Within ωB97X-D3(BJ), the gas-phase proton-transfer reaction Ta(CH$_3$)$_3$Cl$_2$ + CH$_3$SH → Ta(CH$_3$S)(CH$_3$)$_2$Cl$_2$ + CH$_4$ is found to have a ΔS$_r$(T = 298 K, P = 1 bar) of -19.3 J/(mol K) and a ΣZPE(products) − ΣZPE(reactants) of 7.0 kJ mol⁻¹.
Within rev-vdW-DF2, the band of the bend of OH bonded to two Al (the highest in wavenumber of 3 such; one mode per cell) at the reacting site after the step O-SiMe3* + Al2Me6 → O-Al2Me5* + SiMe4 (earlier: SiMe3(NMe2) binds at O-H and loses NMe2 as HNMe2) on hydroxylated α-Al2O3(0001), with 15.3 bridging OH per nm² (1.4 nm² cell) (remark: such values missed their lab check in r2SCAN+rVV10; the product may have lower forms) is found to have a harmonic wavenumber of 1013 cm⁻¹.
Within r2SCAN, an additional O atom in a-Ti$_{47}$N$_{33}$O$_{20}$ (1 cell, minimum-energy site, neighbor distances d(Ti) = 1.88, 1.92, 2.02, 2.09 Å, excl. ZPE) (remark: not checked against measurements; a learned potential made the glass) is found to have a solution energy per atom at the most stable site relative to triplet O$_2$ gas of -4.85 eV.
A Xe atom (bonded to Cu of the surface) of reacted XeF2 (split into Xe (on Cu) and 2 × F (on Cu)) on bare Cu(100) (coverage 0.99 per nm²) was studied in r2SCAN ΔSCF on r2SCAN+rVV10 geometries (remark: its lab check passed, but had no case like this; other products may be lower), where its BE(Xe 3d5/2) relative to the Fermi edge with single-line experimental calibration equals 670.17 eV.
Within r2SCAN+rVV10, the etch step *GaF + HF(g) → *GaF-F + H (on 1 O), where F is shared with In (HF splitting its H-F bond; once the site has reacted with 1 HF) on amorphous InGaZnO$_4$ with no adsorbates or capping groups (at a site with one Ga that starts bonded to O at 1.87, O at 1.89, O at 1.90, O at 1.94 and F at 2.20 Å, 1.16 nm² cell) (remark: one patch of a glass that a learned potential made; the reference surface relaxed to a lower form; the saddle covers only a later part of the step) is found to have a zero-point correction to the activation barrier (from the start of the path) of 0.01 eV and a vibrational zero-point correction to the saddle-point energy relative to the infinitely separated reactants of 0.10 eV.
A surface In atom (bonded to 3 P, and to O of the adsorbate; 0.5 Å below the adsorbate-free surface's top heavy atom) beside intact adsorbed iPrOH on bare, unpassivated (110) InP (areal coverage of 0.68 per square nanometer) was studied in HSE06 ΔSCF on r2SCAN+rVV10 geometries (remark: its lab check passed, but had no case like this), where its ΔE$_B$(In 3d5/2) relative to the substrate line equals 0.13 eV.
Within LAK on r2SCAN geometries, an In atom (neighbours O at 2.05, 2.10, 2.12, 2.13 and 2.21 Å; nearest metal Ga at 3.04 Å; 4.11 Å from the defect) at an O vacancy (charge +1; the missing O was bonded to 1 In and 2 Ga; nearest metals Ga at 1.8 Å, In at 2.0 Å, Ga at 2.2 Å, Zn at 3.0 Å and In at 3.2 Å) in amorphous 2:3:1 indium-gallium-zinc oxide (remark: not checked against measurements; a learned potential made the glass; the isotropic part lacks core polarization; this form is never the stable one in HSE06) is found to have an isotropic part of the ¹¹⁵In hyperfine tensor of 43.4 MHz, an A$_{min}$(¹¹⁵In) (hyperfine principal value of smallest magnitude) of 40.6 MHz, a ¹¹⁵In hyperfine interaction along the principal axis of second-strongest coupling of 41.5 MHz and a ¹¹⁵In hyperfine interaction along the principal axis of strongest coupling of 48.2 MHz.
Within r2SCAN molecular dynamics, the recoil ejection of GeCl from the surface of chlorine-terminated Si$_{0.5}$Ge$_{0.5}$ (100) in the 2×1 reconstruction with singly capped dimer atoms (COM kick to GeCl along the outward normal, E$_{recoil}$ = 7.903 eV, 3 Ge-Si bonds to slab, group's Ge at depth 2.09 Å from topmost atom, A$_{cell}$ = 1.22 nm², T = 0 K, one run) is found to have a Δz of GeCl at 14.89 fs of 0.55 Å, a Δz of GeCl at 30.23 fs of 1.05 Å, a Δz of GeCl at 47.64 fs of 1.52 Å, a Δz of GeCl at 72.06 fs of 2.06 Å, a Δz of GeCl at 95.91 fs of 2.51 Å and a Δz of GeCl at 127.71 fs of 3.03 Å.
The boron-manganese pair (B$_{\mathrm{Ga}}$–Mn$_{\mathrm{Ga}}$) in gallium nitride (GaN) (charge -1, spin 5/2, about C1 symmetry, nucleus: Ga with 4 N at 1.90 to 1.97 Å, 3.2 Å from the atom with the most spin) was studied in HSE06, where its ⁶⁹Ga quadrupole coupling constant equals -12.7 MHz, its η$_Q$ equals 0.28, its Voronoi spin population of the atom equals 0.010 electrons, its s-projected spin magnetization within the atom's PAW sphere equals 0.002 electrons, its N$_p$↑ − N$_p$↓ in the atom's PAW sphere equals 0.003 electrons and its d-projected spin magnetization within the atom's PAW sphere equals 0.003 electrons.
the reaction CCHCHC* → CHCHC* + C* on Rh(100) was studied in harmonic transition-state theory on optB88-vdW//rev-vdW-DF2 (remark: the same calculation in rev-vdW-DF2 missed its lab check on barriers), where its log10 of the forward rate constant in s⁻¹ at 200 °C equals -0.9, its log10 of the forward rate constant in s⁻¹ at 300 °C equals 1.6, its log10 of the forward rate constant in s⁻¹ at 400 °C equals 3.3 and its log10 of the reverse rate constant in s⁻¹ at 300 °C, per site at unit coverages equals 1.8.
Within HSE06 on r2SCAN geometries, C-doped AlP (F-43m, 7.6×10²⁰ cm⁻³, 3.12% of Al sites substituted) (neutral dopants arranged periodically, fixed undoped r2SCAN cell, without spin-orbit interaction) (remark: not checked against measurements; other states lie between the host-like edges) is found to have a calculated doping-induced band gap change between the host-like band edges of -0.026 eV and a calculated energy gap between the highest occupied and lowest unoccupied bands of the doped cell on the k-point mesh of 0.179 eV.
Within RPBE on rescaled r2SCAN geometries, helium at an interstitial site in Ti [P6$_3$/mmc] (another low-energy configuration, He with 4 neighboring Ti, 1.65 Å from the closest Ti site of the perfect crystal) (remark: not checked against measurements) is found to have a relative energy E$_{rel}$ with respect to the site most favoured by r2SCAN (He with 3 neighbouring Ti, no zero-point correction) of 0.19 eV.
Within HSE06 on r2SCAN geometries, interstitial Pd in amorphous Si$_3$N$_4$ (-1 charge state, Fermi level at the middle of the gap, averaged over supercells using the most stable site in each) (remark: not checked against measurements; a learned potential made the glass; the guest binds to a flaw of the glass in some cells; charge or spin leaves the guest in some cells; the glass settled further in some cells) is found to have an incorporation energy relative to an isolated Pd atom of -1.30 eV.
B on Al's site next to interstitial N in wurtzite AlN [P63mc] (charge +2, Cs symmetry, local vibrational mode: the 5th highest of 5, in a phonon gap) was studied in r2SCAN, where its mode kinetic energy fraction on the defect B equals 0.11, its normalised kinetic energy distribution (KED) weight of the Al atom contributing more to the mode out of 2 nearby equals 0.09, its proportion of the vibrational mode's kinetic energy carried by an N neighbour 1.47 Å away from the B of the defect (greater share of 2 such neighbours) equals 0.07, its kinetic energy distribution (KED) fraction for the more weakly contributing of 2 N atoms located 1.47 Å from the defect B equals 0.07, its modal KE fraction (nearby Al, lower value of 2) equals 0.07 and its fractional contribution to the mode kinetic energy from the greater contributor of 2 nitrogen atoms 1.42 Å from the defect's nitrogen equals 0.05.
A Ga atom (bonded to 4 O; 3.77 Å from the defect) at an O vacancy holding one H (charge -1; as H on metal; the missing O was bonded to 3 Ga; nearest metals Ga at 1.8 Å, Ga at 1.8 Å, Ga at 2.0 Å, Ga at 3.3 Å and Ga at 3.6 Å) in indium gallium oxide (amorphous, 1 In per 5 Ga) was studied in HSE06 on r2SCAN geometries (remark: such values missed their lab check; a learned potential made the glass; metals trap two of the electrons, and in HSE06 such forms are almost never as stable as charge +1), where its ⁷¹Ga QCC (C_Q) equals 22.5 MHz.
vacancy-compensated Gd-doped HfO$_2$ in the antipolar Pbca structure, 6.25% Gd on cation sites, 1.56% V_O on O sites (in-plane lattice fixed to the polar phase's (001) plane at +2% biaxial strain, most stable orientation of this phase, one Hf$_{30}$Gd$_2$O$_{63}$ special quasirandom structure) was studied in r2SCAN (remark: not checked against measurements), where its shortest pseudocubic lattice parameter equals 4.969 Å, its pseudocubic lattice parameter b$_{pc}$, with a$_{pc}$ ≤ b$_{pc}$ ≤ c$_{pc}$ equals 5.150 Å and its largest pseudocubic lattice parameter equals 5.372 Å.